Simulation summary

Q: What does PBEsol give for Pt_3 cluster on TiN(111) with O at 100% of the next-layer N sites (unreacted with the surface) (remark: the same calculation in r2SCAN+rVV10 missed its lab check; a much lower form may have been missed; rests on an intact structure that is metastable against reacting with the surface; an idealized termination)?
A: The energy of the heaped or upright form less the flat-lying form is -1.82 eV.

Task: estimate the rev-vdW-DF2 result for the α-Al2O3(0001)-supported Pt_5 cluster (bare support) (unreacted with the surface) (remark: the same calculation in r2SCAN+rVV10 missed its lab check; the flat form isn't level).
Answer: energy of the heaped or upright form less the flat-lying form -0.15 eV

Task: estimate the HSE06+D3(BJ)//r2SCAN+rVV10 result for In_6 on the (101) face of α-cristobalite SiO2, single silanol number 4.9 OH/nm² (unreacted with the surface) (remark: the same calculation in r2SCAN+rVV10 missed its lab check; the flat form isn't level).
Answer: energy of the heaped or upright form less the flat-lying form -0.13 eV

Q: What does r2SCAN+rVV10 give for a 3-atom Ag cluster on bare Si(100), with buckled dimers (p(2×2)) (unreacted with the surface) (remark: this method missed its lab check; may include a change of the surface itself; the heaped form may be barely stable, or a saddle)?
A: The energy of the heaped or upright form less the flat-lying form is 1.67 eV.